Computed values

Compound & Symmetry & Case & Functional & Remark & Result & observed \\
\hline
gaseous W(O)Me & - & name: methyloxotungsten & r²SCAN-D4//ωB97X-D3(BJ) & the doublet is spin-contaminated, so the true gap may differ much & doublet–quartet electronic energy gap (ED − EQ) 0.13 eV & - \\
gas-phase dissociative ionization e⁻ + AlH2(SiMe3) → AlH(SiMe3) + H⁺ + 2 e⁻ & - & - & PBE0-D3(BJ)//ωB97X-D3(BJ) & not checked against measurements & reaction threshold energy from thermochemistry at 0 K 16.90 eV & - \\
clean (0001) face of Al2O3 in the alpha phase & - & surface Al atom (bonded to 3 O, and to O of the adsorbate; 0.3 Å above the adsorbate-free surface's top heavy atom; one of 3 alike) beside intact adsorbed Ti(OiPr)4, coverage 0.73 per nm² & r²SCAN ΔSCF on r²SCAN+rVV10 geometries & its lab check passed, but had no case like this; its calibration, in a metal, may not carry over & aluminum 2p3/2 ionisation energy referred to the adsorbate-free surface's vacuum level after calibration against a single measured line 78.40 eV & - \\
AB-type thermal ALD of TiAl (A = Ti(C6H6)2, B = Al(CH3)3) on the Al-terminated γ-TiAl(110) surface & - & doses: 10 Pa for 2 s then 100 Pa for 10 s, with 5 s purges & a mean-field microkinetic model on optB88-vdW//rev-vdW-DF2 (worse than guessing on published processes) & this model missed its lab check; the model has no sink for the precursor's carbon, so any that stays limits growth; saturation is unsure, as dense layers rebuild the surface; no growth of TiAl, with solid TiC favoured; that may be false, as this functional puts deposition too far uphill; the lack of growth may be false, as a ligand can't leave in the model & net Al loading per cycle at T = 100 °C 0.00 atoms/nm²; net Ti loading per cycle at T = 100 °C 0.00 atoms/nm²; net Al loading per cycle at T = 200 °C 0.00 atoms/nm²; net Ti loading per cycle at T = 200 °C 0.00 atoms/nm² & - \\
monoclinic (P21/c) ZrO2 with Sc on 3.12% of cation sites and Cl on 1.56% of anion sites & - & stress-free, one quasi-random Zr31ScO63Cl cell & HSE & not checked against measurements & short lattice constant of the pseudocubic cell 5.153 Å; intermediate-length cell edge in the pseudocubic setting 5.230 Å; longest pseudocubic axis 5.297 Å & - \\
Si(001)-(2×1) with no spectator adsorbates around the reaction site & - & reaction SiH2* → Si* + H2(g) (elimination from an adsorbed fragment; the group's H leaves with one of its own H atoms) bridging neighbouring atoms of two dimers in one row (Si and Si), 2.36 nm² cell & r²SCAN+rVV10 & not checked against measurements; the reference surface relaxed to a lower form & E_rxn to fully separated products 1.26 eV; reaction energy to the adsorbed products, before desorption 1.25 eV; energy cost of desorbing the gaseous product from the surface 0.02 eV & - \\
gas-phase dissociative electron attachment e⁻ + Sn(vinyl)2 → Sn(vinyl) + C2H3⁻ & - & - & B2GP-PLYP-D3(BJ)//ωB97X-D3(BJ) & not checked against measurements & reaction threshold energy from thermochemistry at 0 K 2.23 eV & - \\
atomic nitrogen adsorbed as a layer on Al-terminated Al3Ti(110) & - & 1.4 nm² cell & optB88-vdW//rev-vdW-DF2 & not checked against measurements; lies above a mixture of thinner and denser layers in rev-vdW-DF2 & ΔEf per adsorbate at 2.1 nm^-2 vs. N2(g), mean -1.51 eV; ΔEf per adsorbate at 4.3 nm^-2 vs. N2(g), mean -1.44 eV & - \\
p(2×1)-O/Mo(110) (0.5 ML, threefold hollow) & - & C atom (bonded to 2 H, C and Zn) of intact adsorbed ZnEt2, coverage 0.89 per nm² & RPBE ΔSCF on r²SCAN+rVV10 geometries & its lab check passed, but had no case like this; at best metastable, as a reacted form is lower & EB(C 1s) (EF = 0, calibrated to one experimental line) 283.09 eV & - \\
bare Ge(100) in the p(2×2) buckled-dimer reconstruction & - & O atom (bonded to Mo) of intact adsorbed MoO2Cl2, coverage 0.78 per nm² & HSE06 ΔSCF on r²SCAN+rVV10 geometries & its lab check passed, but had no case like this; less sure, as electrons probably drifted into a level that the hole pulls down & oxygen 1s ionisation energy referred to the adsorbate-free surface's vacuum level after calibration against a single measured line 535.70 eV & - \\
amorphous In-Ga-Zn-O (In:Ga:Zn = 1:1:2) & - & In atom (bonded to 6 O at 2.07 to 2.38 Å), defect-free, quenched sample 6 & LAK on r²SCAN geometries & such values missed their lab check, which had only other elements; a learned potential made the glass & C_Q (e²qQ/h) of ¹¹⁵In -264 MHz & - \\
gas-phase dissociative ionization e⁻ + SnH(vinyl) → SnH + C2H3⁺ + 2 e⁻ & - & - & ωB97M-V//ωB97X-D3(BJ) & not checked against measurements & reaction threshold energy from thermochemistry at 0 K 11.17 eV & - \\
InGaZnO4 & P2/m & Zn on Ga's site, with its cations ordered, net spin 2 μB at charge +1 and 1 μB at charge 0, in a metastable form at charge +1 & DD-r²SCAN + one-dimensional multiphonon theory with HSE06 coupling & from an extrapolated curve; near or past the s-wave limit, so it only shows fast capture; such values missed their lab check badly, and real capture can be far faster & hole-capture cross section of the 0 charge state at room temperature, direct multiphonon process 2.7e-14 cm² & - \\
hydroxylated α-cristobalite SiO2(101) (single silanols, 4.9 OH/nm²) & - & band of the bend of OH bonded to Hf and Si (the lower in wavenumber of 2 such; one mode per cell) at the reacting site before the step Hf-O-H* + SiCl4 → Hf-O-SiCl3* + HCl (earlier: HfCl4 binds at O-H and loses Cl as HCl, then H2O replaces the grafted group's Cl with OH, releasing HCl (three times)), 1.6 nm² cell & GGA-PBEsol & such values missed their lab check in r2SCAN+rVV10; less sure, as it couples to atoms that were held & harmonic vibrational frequency 546 cm⁻¹ & - \\
monoclinic Ga2O3 & - & Sc-vacancy pair (Sc_Ga–V_Ga), in the lowest form on its migration path & r²SCAN & depends on the cell's size; a rival form or path lies close; not checked against measurements & minimum eigenvalue of the elastic dipole tensor P(q = -3), electron chemical potential at the VBM (positive for a defect that expands the host) 2.5 eV; middle eigenvalue of the elastic dipole tensor, charge state -3, EF at the valence band maximum (positive for lattice expansion) 9.4 eV; maximum eigenvalue of the elastic dipole tensor Pij for q = -3 and EF = E_VBM (positive = expansive) 16.6 eV & - \\
ZnSe & F-43m & slip by 1/2[1-10] on (111), in the shuffle set, with 10×10²⁰ free holes per cm³ & r²SCAN & not checked against measurements & γ_usf with in-plane atomic positions held fixed and relaxation along the plane normal 821 mJ/m²; fraction of the full slip at which the generalized stacking fault energy peaks, relaxed only along the normal 0.5; ideal shear strength (atoms relaxed only normal to the slip plane) 6.97 GPa & - \\
Pt & Fm-3m & (775) surface, unreconstructed, vicinal to (111) & r²SCAN+rVV10 on rescaled PBEsol geometries & not checked against measurements; run without spin, though a magnetic state lies lower & WF 5.65 eV & Pt (Fm-3m): work function 5.4 eV (approximate) \\
gas-phase reaction Ca(dmamp)2 → Ca(dmamp) + dmamp & - & dmamp: 1-dimethylamino-2-methyl-2-propoxo & PBE0-D3(BJ) & not checked against measurements & DH_298 (bond dissociation enthalpy) 426.2 kJ mol⁻¹; ΔS of reaction at T = 298 K and p = 1 bar 201 J/(mol K) & - \\
a free-standing (111) film of 5 cation layers cut from polar orthorhombic (Pca21) HfO2 & - & polar axis c, with 4 H2O taken up on each face per 45 Å² cell & r²SCAN+rVV10 & the same calculation in HSE06 missed its lab check; some molecules are loosely bound and turn easily; sensitive to the arrangement of H; the k-mesh can miss a band edge & ionisation energy from the bulk band edge (polarisation's positive face) 4.99 eV; ionization energy from the bulk VBM at the negative polar surface 6.74 eV & - \\
t-Hf0.5Zr0.5O2 (100) slab in vacuum (P42/nmc, 8 cation layers) & - & indexed on a 3.6 × 3.6 × 5.2 Å cell, Hf and Zr in alternate planes, with 3 × (O replaced by 2 F) on each face per 37 Å² cell & r²SCAN+rVV10 & not checked against measurements; it may have no barrier to the lower form; only metastable & mean bond length of F bound to 3 cations (inside the film) 2.27 Å; mean Bader charge of F bound to 3 cations (inside the film) -0.80 e & - \\
[MoO2(OH)2(H2O)](aq) & - & distorted trigonal bipyramidal, singlet & B3LYP-D4/C-PCM with no outer waters & - & d(Mo–O_oxo) 1.703 Å; Mo–O(hydroxide) bond distance 1.897 Å; Mo–OH2 bond length 2.483 Å & - \\
an O vacancy in amorphous In-Ga-Zn oxide (In:Ga:Zn = 2:1:1) & - & 171-atom sample no. 7 & HSE06 (relaxed in HSE06) + transition-state theory with r²SCAN prefactors & a learned potential made the glass; not checked against measurements; corrected for the glass's own relaxation & trap-limited defect diffusivity at 100 °C as log10(D in cm²/s), EF at the CBM, trapping in charge state 0 -18.1; trap-limited defect diffusivity at 200 °C as log10(D in cm²/s), EF at the CBM, trapping in charge state 0 -14.6; trap-limited defect diffusivity at 300 °C as log10(D in cm²/s), EF at the CBM, trapping in charge state 0 -12.4; trap-limited defect diffusivity at 400 °C as log10(D in cm²/s), EF at the CBM, trapping in charge state 0 -10.9 & - \\
reaction AlH3(N(CH3)3)* → AlH2(N(CH3)3)* + H* on Al-terminated θ-CuAl2(001) precovered with 21.9 Cu per nm² & - & 1.46 nm² cell & rev-vdW-DF2 & the layer has a lower arrangement that the search missed; the barrier may be far too high, as the path may not begin at the reactant's lowest pose; the surface itself rearranges; counts from the reactant's rearranged layer; the top may be too high, as its layer is in a higher form than the reactant's; the layer is metastable & length of the breaking Al-H bond in the transition state 2.00 Å; modulus of the imaginary harmonic frequency of the transition structure on a rigid slab 160 cm⁻¹; net adsorbate charge at the transition state from Bader analysis 0.51 e; zero-point energy contribution to the forward activation barrier -0.07 eV & - \\
MoSi2 & I4/mmm & Cu substituting for Mo (Cu_Mo) & r²SCAN + defect scattering theory & not checked against measurements; only the initial slope, as a whole at.% may add far less & Δρ0,avg/c in the dilute limit 115 μΩ cm per at.%; Δρ0,a/c in the dilute limit 162 μΩ cm per at.%; out-of-plane (c-axis) residual resistivity per at.%, dilute limit 20.3 μΩ cm per at.% & - \\